Calculated properties

r2SCAN meta-GGA run on Mo8P5 (Pm) finished: modulus of rigidity = 120 GPa, modulus of elasticity = 308 GPa, Poisson ratio (ν) = 0.29, D_calc = 8.25 g/cm³, bulk modulus of elasticity = 244 GPa, elastic anisotropy index Aᵁ = 0.43
r2SCAN meta-GGA run on Sr3Mg2Cu2P4 (P-3m1) finished: modulus of rigidity = 48.0 GPa, modulus of elasticity = 116 GPa, Poisson ratio (ν) = 0.20, D_calc = 3.90 g/cm³, bulk modulus of elasticity = 64.6 GPa, elastic anisotropy index Aᵁ = 0.06
r2SCAN meta-GGA run on La2Pt4Zn3Ga (P-4m2) finished: modulus of rigidity = 22.8 GPa, modulus of elasticity = 64.4 GPa, Poisson ratio (ν) = 0.41, D_calc = 11.4 g/cm³, bulk modulus of elasticity = 121 GPa, elastic anisotropy index Aᵁ = 0.55
r2SCAN meta-GGA run on type-I clathrate Na4Si23 finished: modulus of rigidity = 50.8 GPa, modulus of elasticity = 127 GPa, Poisson ratio (ν) = 0.25, D_calc = 2.31 g/cm³, bulk modulus of elasticity = 83.8 GPa, elastic anisotropy index Aᵁ = 0.06; vs observed: density = 2.316 g/cm³ (type I clathrate, powder, X-ray density from lattice constant, X-ray diffraction)
r2SCAN+rVV10 run on Rb2TiSe2S (P-1) finished: modulus of rigidity = 7.8 GPa, modulus of elasticity = 20.4 GPa, Poisson ratio (ν) = 0.31, D_calc = 3.41 g/cm³, bulk modulus of elasticity = 17.7 GPa, elastic anisotropy index Aᵁ = 2.5
r2SCAN meta-GGA run on Y3Ni (Pnma) finished: modulus of rigidity = 19.8 GPa, modulus of elasticity = 52.7 GPa, Poisson ratio (ν) = 0.33, D_calc = 5.07 g/cm³, bulk modulus of elasticity = 51.6 GPa, elastic anisotropy index Aᵁ = 0.66
r2SCAN meta-GGA run on BaIrTeO6 (P312) finished: modulus of rigidity = 38.1 GPa, modulus of elasticity = 101 GPa, Poisson ratio (ν) = 0.33, D_calc = 6.57 g/cm³, bulk modulus of elasticity = 91.8 GPa, elastic anisotropy index Aᵁ = 1.1
r2SCAN meta-GGA run on LaNi2GaGe (P4/nmm) finished: modulus of rigidity = 35.6 GPa, modulus of elasticity = 96.8 GPa, Poisson ratio (ν) = 0.36, D_calc = 7.71 g/cm³, bulk modulus of elasticity = 116 GPa, elastic anisotropy index Aᵁ = 1.1